1. Mo (110), bare, reaction Et2S2 → C2H5S* + C2H5S* (Et2S2 = diethyl disulfide), surface cell area 1.12 nm², p = 10 Pa: transition-state theory on r2SCAN+rVV10 (remark: this method missed its lab check on sticking probabilities; an upper limit; no saddle was found) lg of the reactive collision probability at the surface at 250 °C 0.0
2. Al(hfac)(CH3) adsorbed on Rh(211), hfac: hexafluoroacetylacetonate: rev-vdW-DF2 closest Al(ads)–Rh(surf) contact 2.39 Å, closest C(ads)–Rh(surf) contact 2.10 Å, aluminum–carbon bond length in the adsorbate 2.28 Å, aluminum–oxygen bond length in the adsorbate 1.82 Å, oxygen–carbon bond length in the adsorbate 1.34 Å, longest intra-adsorbate C-C bond length 1.53 Å
3. perovskite SrTiO3 with 4 Ca for Sr in 8 formula units, one quasi-random cell, (110) film at 0% biaxial strain, space group Pm, pseudocubic axes a ≤ b: PBEsol on r2SCAN+rVV10 geometries (remark: not checked against measurements; for one orientation of the dopants) site-averaged aa component of the Ti Born effective charge tensor 6.84 e, site-averaged b-axis Born effective charge of titanium 5.90 e, mean cc component of the Born effective charge tensor of Ti 6.82 e, site-averaged aa component of the O Born effective charge tensor -3.12 e, site-averaged b-axis Born effective charge of oxygen -2.82 e, mean cc component of the Born effective charge tensor of O -3.12 e
4. SiFCH3(ads) on NiSi(111) with Ni/Si termination: rev-vdW-DF2 (remark: this method missed its lab check) formation energy relative to CH4(g), SiH4(g), HF(g) and H2(g) -1.81 eV
5. surface reaction SiIOC(CH3)(CHC(CH3)(O))(ads) → SiOC(CH3)(CHC(CH3)(O))(ads) + I(ads) on MnP-type RhSi(011) with Si termination (lattice parameters b < a < c): harmonic transition-state theory on optB88-vdW//rev-vdW-DF2 (remark: the same calculation in rev-vdW-DF2 missed its lab check on barriers) log10(k_f/s⁻¹) at 200 °C 4.4, log10(k_f/s⁻¹) at 300 °C 5.8, log10(k_f/s⁻¹) at 400 °C 6.9, common logarithm of the rate constant of the back reaction in s⁻¹ per site, at 300 °C and unit coverages 9.7
6. TiN(001)/m-HfO2(010)/TiN(001) stack with 7.5 extra O atoms per nm², Hf atom (bonded to 7 O at 2.01 to 2.81 Å; 3.1 Å into the monoclinic HfO2(010) from the electrode's outer plane) in a stack: PBEsol ΔSCF on r2SCAN geometries (remark: atoms' shifts narrowly missed their lab check; one small model of the interface; the oxide's binding energies are probably too high) Hf 4f binding energy relative to gas-phase HfF4 (solid referenced to the Fermi level, gas to the vacuum level) -8.83 eV
7. Ruddlesden-Popper Sr3Ti2O7 in which La occupies 2 of the Sr sites and Al occupies 2 of the Ti sites in each 2-formula-unit cell, lowest arrangement found, stress-free, space group Cmcm, the ideal Ruddlesden-Popper cell's axes a ≤ b: PBEsol on r2SCAN+rVV10 geometries (remark: not checked against measurements) site-averaged aa component of the O Born effective charge tensor -2.63 e, site-averaged b-axis Born effective charge of oxygen -2.63 e, mean cc component of the Born effective charge tensor of O -2.51 e
8. Ru(C2H5)Cp adsorbed on Ru(10-11): rev-vdW-DF2 shortest bond from adsorbate Ru to surface Ru 2.36 Å, closest C(ads)–Ru(surf) contact 2.16 Å, longest Ru-C bond length in the adsorbate 2.25 Å, longest intra-adsorbate C-C bond length 1.53 Å
9. methylated amorphous SiO2 (a model of SiOCH), with 2.8 Si-CH3 and 1.4 OH per nm², reaction O-H* + Si(nPr)(OMe)3 → O-Si(nPr)(OMe)2* + MeOH (Si(nPr)(OMe)3 = trimethoxy(propyl)silane), 1.45 nm² cell: HSE06-D3(BJ)//r2SCAN+rVV10 (remark: not checked against measurements; one patch of a glass that a learned potential made; the slab may have a lower form) reaction energy from the separated reactants to the adsorbed products -1.18 eV, overall energy change of reaction from isolated reactants to isolated products -0.85 eV, desorption energy E_des of the gas-phase product 0.33 eV
10. H at an interstitial site in amorphous In-Zn oxide (In:Zn = 1:1 at. ratio), mean over 3 sites with 1 In around the site, Fermi level at the conduction band minimum, against ½H2: HSE06 hybrid DFT (remark: a learned potential made the glass; not checked against measurements; some of its traps are shallow in r2SCAN, and may ionise in a larger cell) formation energy in charge state -1 (hydride configurations only for charge -1) 1.16 eV
11. (Nb, N)-codoped Pbcn HfO2 with 6.25% of the cations replaced by Nb and 3.12% of the anions by N, zero stress, one Hf30Nb2O62N2 special quasirandom structure (SQS): DFT-LDA (remark: not checked against measurements) relative energy (polar Pca2_1 phase = 0) 113.9 meV per formula unit
12. Ge, Li interstitial: DD-RSH-CAM (remark: a lower state may be missing; this method missed its lab check) most positive thermodynamically stable charge state 1 e, lowest stable charge state 0.00 e